Calculated properties

formula	symmetry	system	theory	remark	result
monoclinic CaGe4O9	C2, no. 5	-	HSE06 hybrid DFT	-	lattice thermal conductivity in its best direction at 300 K by the Boltzmann equation in HSE06 7.75 W/(m K)
tetragonal AuInSe2	I-42m, no. 121	-	HSE06 hybrid DFT	-	theoretical band gap 2.3 eV
Cu2MgSiSeS3	Cm	(111) surface	r²SCAN+rVV10	-	surface energy 0.7 J/m²
orthorhombic Ti3ZnN	Cmcm, no. 63	-	Meep, on r²SCAN	-	wire-grid extinction ratio at 365 nm 25.1 dB; wire-grid transmittance at 365 nm 65 %
triclinic Li3Mn2(P2O7)2	P1, no. 1	-	r2SCAN meta-GGA	-	shear modulus 37 GPa; Young's modulus 96 GPa
monoclinic Dy2(CN2)3	C2/m, no. 12	-	the Bethe-Salpeter equation for an X-ray absorption spectrum (on r²SCAN's bands)	at one of N's 3 sites	cross-section at the first peak of the N K edge by the Bethe-Salpeter equation 2.24 Mb
(11-1)-oriented monoclinic ordered MgGeAs0.5P1.5 surface	C2, no. 5	-	r2SCAN meta-GGA	-	surface energy 0.8 J/m²
monoclinic TlTaO4	P2/c, no. 13	-	r²SCANh	-	static dielectric constant 21
rhombohedral Cr2Ta2O11	R-3m, no. 166	gap: G0W0, wavelength: 193, thickness: 500	r²SCAN with independent particles and G0W0's gap, where absorption reaches 1 per μm	-	photon energy at which absorption reaches 1 per μm 3.77 eV
triclinic Na5Mn3Sb2O10	P1, no. 1	-	r²SCAN+U, with PBEsol+U's ε∞	-	static dielectric constant 17
(312)-oriented tetragonal Zr2Co surface	I4/mcm, no. 140	-	r2SCAN meta-GGA	-	surface energy 1.9 J/m²
orthorhombic Pd3Ag4	Immm, no. 71	-	r2SCAN meta-GGA	-	volume 16 Å³ per atom
Ag2HgSnSe2S2	C2	-	r²SCAN+rVV10	-	bulk modulus 42 GPa
KNd2NbO6	C2/m	-	r2SCAN meta-GGA	-	shear modulus 53 GPa; Young's modulus 136 GPa
orthorhombic ScVO3	Ibca, no. 73	-	r²SCAN+U	-	bulk modulus 195 GPa
monoclinic ScOF	-	-	G0W0 with the Bethe-Salpeter equation (from r²SCAN)	estimated for the indirect exciton, with the direct one at 6.21 eV	theoretical optical gap by G0W0 and the Bethe-Salpeter equation 6.08 eV